* tetragonal YCu2Ge2 (space group I4/mmm): r²SCAN maximum zone-center phonon frequency without the nonanalytic correction 262 cm^-1, lowest optical phonon frequency 65 cm^-1, ν(Y) for oscillation in unison with its own images 120.5 cm^-1
* orthorhombic YPtGe2 (space group Immm): r²SCAN maximum zone-center phonon frequency without the nonanalytic correction 275 cm^-1, lowest optical phonon frequency 55 cm^-1, ν(Y) for oscillation in unison with its own images 132.7 cm^-1
* inverse trirutile Cr2WO6: r²SCAN+U+rVV10 maximum zone-center phonon frequency without the nonanalytic correction 867 cm^-1, strength of the most intense infrared absorption line normalised to the summed strength of all lines 34 %, IR intensity of the strongest mode 3976 km/mol per formula unit, total IR intensity per unit volume 126.60 km/mol per Å³, position of the strongest IR band 617 cm^-1
* trigonal Ca4Nb2O9 (space group P-3c1): r²SCAN maximum zone-center phonon frequency without the nonanalytic correction 763 cm^-1, Raman efficiency of the most intense line between 120 and 400 cm⁻¹ 61.0 10⁻⁹ per cm and steradian, area of the dominant Raman band in the 120–400 cm⁻¹ window normalised to the whole-spectrum area 11 %, total Raman scattering efficiency in the 120–400 cm⁻¹ range (excluding LO modes) 337.3 10⁻⁹ per cm and steradian
* rhombohedral Ca2Cu15Zn2 (space group R-3m): r²SCAN maximum zone-center phonon frequency without the nonanalytic correction 280 cm^-1, lowest optical phonon frequency 61 cm^-1, ν(Ca) for oscillation in unison with its own images 173.4 cm^-1
* monoclinic ScHf4TaGe4 (space group Pm): r²SCAN maximum zone-center phonon frequency without the nonanalytic correction 281 cm^-1, lowest optical phonon frequency 93 cm^-1, ν(Sc) for oscillation in unison with its own images 231 cm^-1
* Hg2Cd2ZnTe5 (space group I-4m2): r²SCAN maximum zone-center phonon frequency without the nonanalytic correction 172 cm^-1
* monoclinic NaCu(SO4)F (space group C2/c): r²SCAN+U maximum zone-center phonon frequency without the nonanalytic correction 1186 cm^-1, strength of the most intense infrared absorption line normalised to the summed strength of all lines 24 %, IR intensity of the strongest mode 940 km/mol per formula unit, total IR intensity per unit volume 41.52 km/mol per Å³